Calculated properties

When a slab model of the (110) surface of Ta-Nb-Rh compound Ta3Nb4Rh (t ≈ 9 Å, outermost Nb atoms replaced with Mo) is calculated with DFT-PBEsol, the density of states within about 0.2 eV of the Fermi energy is 1.040 states/eV per atom.
When orthorhombic Fe-Ni compound FeNi5(0 1 0) [Cmmm] (20.8 Å thick layer) is calculated with hybrid DFT (HSE06), the net spin moment is 1.25 μB/atom.